With r2SCAN on HSE06 geometries, we obtain for interstitial N in diamond cubic Si [Fd-3m] (charge 0, spin 1/2, about Cs symmetry, nucleus: Si with 4 Si at 2.29 to 2.36 Å, 2.29 Å from the atom with the most spin, mean of 2 alike) a net spin on the atom (in its Voronoi cell) of 0.022 electrons. Calculations on Ag impurity in hexagonal TaN [No. 187] (chemical potentials bounded by the elemental phases or spontaneous vacancy formation, competing compounds not considered) with r²SCAN (remark: this method missed its lab check; may not be converged with the cell's size; this route is in doubt) yield an equilibrium activation energy of diffusion by N vacancies, from its most stable site (Ta-rich) of 10.23 eV and an equilibrium activation energy of diffusion by N vacancies, from its most stable site (N-rich) of 18.19 eV. With ωB97M-V//ωB97X-D3(BJ), we obtain for gaseous HfCp2Me⁺ (cation of: bis(cyclopentadienyl)(methyl)hafnium) a ground-state spin multiplicity of 1. With r²SCAN, we obtain for ZrO2 in the monoclinic P21/c phase with cation-site fractions of 3.12% Al and 3.12% Y and a compensating O-site vacancy fraction of 1.56% (zero stress, one Zr30AlYO63 special quasirandom structure (SQS)) a mean static permittivity (at fixed strain) of 20.0, a lowest principal static permittivity (at fixed strain) of 17.1, a middle principal static permittivity (at fixed strain) of 21.0 and a highest principal static permittivity (at fixed strain) of 22.0. With HISS, we obtain for substitutional iridium (Ir_Ge) in diamond-cubic Ge (total magnetic moment 1 μB for q = 0 and 0 μB for q = -1) (remark: the spin is unsure; such values missed their lab check) an emission width at 0 K (electron capture at charge 0) of 0.10 eV and an emission width at 0 K (hole capture at charge -1) of 0.11 eV. Calculations on a vacancy–hydrogen defect pair (V_Ga–H_i) in zinc-blende GaAs [No. 216] (charge 0, spin 1, about Cs symmetry, nucleus: As with 3 Ga at 2.44 to 2.46 Å, with the most spin, mean of 2 alike) with r2SCAN on HSE06 geometries (remark: the ground state is unsure; the isotropic part lacks core polarization; in a test radical the isotropic part was over 25% off the all-electron value) yield an isotropic ⁷⁵As hyperfine coupling a of 138 MHz and an axial ⁷⁵As hyperfine coupling b (A∥ = a + 2b) of 63.8 MHz. With r²SCAN, we obtain for interstitial H at the Σ3 (111)[1-10] symmetric tilt grain boundary in fluorite NiSi2 (most stable site, one solute atom per 0.88 nm²) a shortest H-Ni distance from the solute of 1.53 Å, a shortest H-Si distance from the solute of 1.81 Å, a Bader charge of the H solute of -0.32 e and a Voronoi volume of the H solute of 13.7 Å³. Calculations on cyclo[CH2CH2CH2CHCH2CH2CHCH]* → cod* + H* on Ru(0001) (cod: 1,5-cyclooctadiene) with harmonic transition-state theory on optB88-vdW//rev-vdW-DF2 (remark: the same calculation in rev-vdW-DF2 missed its lab check on barriers) yield a log10 of the forward rate constant in s⁻¹ (200 °C) of 7.9, a log10 of the forward rate constant in s⁻¹ (300 °C) of 8.9, a log10 of the forward rate constant in s⁻¹ (400 °C) of 9.5 and a log10 of the backward rate constant in s⁻¹ (300 °C, per site at unit coverages) of 5.9. Calculations on the gas-phase dissociation NiBr(NH2) → Ni(NH2) + Br with r2SCAN-D4//ωB97X-D3(BJ) (remark: not checked against measurements) yield a bond dissociation energy at 0 K of 3.89 eV. Calculations on single Zn atom on unsupported graphene with one V_C point defect (at its final position after adsorption) with r2SCAN+rVV10 (remark: this method missed its lab check) yield a distance from the sheet's mid-plane of 1.20 Å. Calculations on an F atom (in F4H2MoN; bonded to Mo; accepting an H bond from N; one of 3 alike) of the adsorbed product of the step N-MoF5* + NH3 → N-MoF4(NH2)* + HF (earlier: MoF6 binds at N-H and loses F as HF) on β-Si3N4(0001) termination carrying 6.0 NH2 + 6.0 NH per nm² (0.67 nm⁻² coverage) with r2SCAN+rVV10 (remark: the product may have lower forms) yield a bond length F-Mo of 1.91 Å, a hydrogen-bond length from H to its acceptor (accepted from N) of 2.15 Å and a height above the adsorbate-free surface's top heavy atom of 1.5 Å. With ωB97M-V//PBE0-D3(BJ), we obtain for gaseous VF4 a ground-state spin multiplicity of 2. With DD-RSH-CAM, we obtain for a bromine-on-oxygen substitution (Br_O) in α-Ga2O3 [No. 167] a distance from the Br atom to its nearest neighbour, Ga (charge +1) of 2.28 Å and a displacement of the Br atom from the lattice site (charge +1) of 0.18 Å. With r2SCAN+rVV10, we obtain for NEt3 adsorbed on α-cristobalite SiO2(101) with 2.4 OSiMe3 and 2.4 OH per nm² (coverage 0.61 × 10¹⁴ cm⁻², molecular state) (remark: distant slab atoms move, so it may depend on the cell's size; one of several forms of this termination) a net Bader charge on the adsorbate of 0.08 e and a vacuum level shift on adsorption of -0.27 eV. With r²SCAN, we obtain for HfAuGa [P-6m2] (r2SCAN structure) a product ρλ of resistivity and mean free path (constant mean free path, along a) of 39.3 ×10⁻¹⁶ Ω m², a product ρλ of resistivity and mean free path (constant mean free path, along c) of 35.8 ×10⁻¹⁶ Ω m² and a product ρλ of resistivity and mean free path (constant mean free path, from the conductivity's mean over directions) of 38.1 ×10⁻¹⁶ Ω m². With B2GP-PLYP-D3(BJ)//ωB97X-D3(BJ), we obtain for the gas-phase dissociation Co(CO)(NO)(N2) → Co(CO)(NO) + N2 (remark: not checked against measurements) a bond dissociation energy at 0 K of 0.64 eV. Calculations on a Zn atom (bonded to 4 O; 3.39 Å from the defect) at an O vacancy (charge 0; the missing O was bonded to 2 Ga and 1 Zn; nearest metals Ga at 1.3 Å, Zn at 1.9 Å, Ga at 2.5 Å, Ga at 3.1 Å and Zn at 3.4 Å) in a-InGaZnO4 with r²SCAN (remark: not checked against measurements; a learned potential made the glass; with the core hole its sign may differ) yield an initial-state Zn 1s binding-energy shift (relative to its element's mean in the defect-free film) of 0.00 eV and an initial-state Zn 1s binding-energy shift (relative to the same atom without the defect) of 0.00 eV. Calculations on single-layer MoSe2 stacked on polar single-layer CuBiP2Se6 (cells: 2×2 on 1×1, strained to fit: polar layer, polar-layer dipole: away from MoSe2, contact side: Cu-free) with optB86b-vdW (remark: not checked against measurements) yield a valence band offset (MoSe2's edge minus the polar layer's) of 0.483 eV and a valence band edge of MoSe2 relative to the vacuum below the polar layer of -5.138 eV. Calculations on an O atom (bonded to 2 In and 1 Ga at 1.81 to 2.19 Å) in amorphous oxide of In and Ga in the atomic ratio 3:1 (non-defective cell, melt-quench realization 2) with r2SCAN with semicore states (remark: such values missed their lab check; a learned potential made the glass) yield a quadrupole coupling C_Q of ¹⁷O of 5.38 MHz. With rev-vdW-DF2, we obtain for PhNH2 on bare Ni(111) (coverage 1.20 × 10¹⁴ cm⁻², molecular state) (remark: the same calculation in r2SCAN+rVV10 missed its lab check) an adsorption energy (negative if bound) of -2.08 eV. With r²SCAN, we obtain for the self-trapped-hole peroxide state (q = +2) in a-In-Ga-Zn-O with In:Ga:Zn = 3:1:1 (on atoms within a few Å of an O site at the VBM, initially bonded to Ga (1.83 Å), Zn (2.03 Å) and In (2.10 Å)) (remark: a learned potential made the glass; not checked against measurements, and a related check on crystals missed; one site in one model; the holes would rather be in the valence band) a transition level below conduction band (+2/0) of 1.34 eV and a transition level above valence band (+2/0) of -0.15 eV. Calculations on SiI* → I* + Si* on the Si-terminated C54-TiSi2(111) surface with optB88-vdW//rev-vdW-DF2 (remark: not checked against measurements; the surface itself rearranges) yield a reaction energy (each species adsorbed separately) of -0.22 eV. With optB88-vdW//rev-vdW-DF2, we obtain for the reaction Ir(acac)(CO)2* + O* → Ir(CH3C(O)CC(CH3)O)(CO)2* + OH* on Ir(211) (acac: acetylacetonate) (remark: the same calculation in rev-vdW-DF2 missed its lab check) an activation barrier from the separately adsorbed reactants of 2.28 eV. With binary-encounter-Bethe (BEB) theory on Hartree-Fock orbitals with an ωB97M-V threshold, we obtain for gaseous HfCl3(OSiMe3) (name: trichloro(trimethylsiloxo)hafnium) (remark: not checked against measurements; Hartree-Fock's electronic state may differ from DFT's) an electron-impact ionization rate coefficient (Maxwellian electrons, kT = 2 eV) of 3.3e-16 m³/s, an electron-impact ionization rate coefficient (Maxwellian electrons, kT = 3 eV) of 3.5e-15 m³/s, an electron-impact ionization rate coefficient (Maxwellian electrons, kT = 5 eV) of 2.7e-14 m³/s and an electron-impact ionization rate coefficient (Maxwellian electrons, kT = 10 eV) of 1.6e-13 m³/s.